Computed values

With DFT-r2SCAN, we obtain for VBaC [P4/nmm] an E_form of -0.17 eV/atom.
Calculations on Pt2GaSe5F [P-1] with r²SCAN+rVV10 yield a V/N of 20.4 Å³/atom.
With DFT-r2SCAN, we obtain for CuRhS₂O₈ [C2/m] a V/N of 11.5 Å³/atom.
With DFT-r2SCAN, we obtain for the (110) facet of ReNbBiO₆ [P2₁/c] a surface energy σ of 0.87 J/m².